Computed values

We ran DFT (PBEsol) on a neutral Hg vacancy (site 1 of 3) in CdHg3Zn2S6 [Cm] (36-atom cell, from the pure elements) and found that its formation energy is 2.40 eV.
We ran r²SCAN+rVV10 on a (10-10)-oriented surface of MgFe2 [P63/mmc, hexagonal] (thickness t = 8.3 Å) and found that its work function is 3.93 eV.